Calculated properties

With PBEsol ΔSCF on HSE06 geometries, we obtain for a Si atom (bonded to 1 H at 1.50 Å, 2 O at 1.64 Å and 1 Si at 2.28 Å; bonded to the added H; 0.5 Å into the amorphous SiO2 from the interface) at interstitial H (charge 0; spin moment 1 μB; 0.1 Å into the Si from the interface) in a stack of SiO2 on Si(001) (model 2) (remark: atoms' shifts narrowly missed their lab check; one small model of the interface; the frozen core made Si's shifts 12% too large in test molecules) a Si 2p core-level shift in the initial-state approximation, with respect to the same atom in the absence of the defect of -0.34 eV and a final-state contribution to the Si 2p core-level shift relative to the same atom without the defect of 0.22 eV.